Calculated properties

| compound | space group | theory | K$_0$ [GPa] |
|---|---|---|---|
| Ca1 O6 Ta2 | C2/m, #12 | DFT-PBEsol | 104 |
| Ag2 In1 O4 Sc1 | P$\bar{3}$m1, #164 | PET-OMAD-S+D3(BJ) (machine-learned potential) | 134 |
| K2TiRuO6 | Amm2 | DFT-PBEsol | 65 |
| MgY2Zn | P4/mmm | hybrid DFT (HSE06) | 49 |